First-principles data

We ran r2SCAN on RaMn2ThO6 in P4/mmm and found that its formation energy is -2.8 eV/atom. When Fe₄TaMg in F4̄3m, #216 is calculated with r2SCAN, the formation energy is 0.0 eV/atom. We ran r2SCAN+U on V₁₅Na₈O₂₇ in Cm, #8 and found that its formation energy is -2.4 eV/atom. When Li₄CsCl₅ in Amm2, #38 is calculated with PBE, the formation energy is -1.9 eV/atom. When CuTlTe₄ in P2₁2₁2₁, #19 is calculated with r2SCAN+rVV10, the formation energy is -0.1 eV/atom. We ran r2SCAN+rVV10 on SnBi₄Te₇ in P3̄m1, #164 and found that its formation energy is -0.3 eV/atom. In the lab, it shows a formation enthalpy of -255.8 kJ/mol (298 K, EMF). We ran r2SCAN on ScCr2Al4 in I4/mmm (no spin) and found that its formation energy is -0.2 eV/atom. When In₂HoSmO₆ in Amm2, #38 is calculated with rev-vdW-DF2, the formation energy is -2.7 eV/atom.